DFT results

formula & case & theory & remark & E_ads before reaction (negative = bound) [eV] & E(separated products) − E(separated reactants) [eV] & ΔE (separated reactants → adsorbed products, before desorption) [eV] & ΔE_des (gaseous product) [eV] \\
\hline
(101) surface of α-cristobalite SiO₂ with 4.9 Q³ silanols per nm² & reaction O-SiH2(OH)* + H2O → O-SiH(OH)2* + H2 (co-reactant's ligand exchange; following O-H* + SiH2(NEt2)2 → O-SiH2(NEt2)* + HNEt2 and then O-SiH2(NEt2)* + H2O → O-SiH2(OH)* + HNEt2; the grafted Si is bonded to one O of the surface), 1.63 nm² supercell & rev-vdW-DF2//r2SCAN+rVV10 & not checked against measurements & -0.72 & -1.18 & -1.23 & 0.05 \\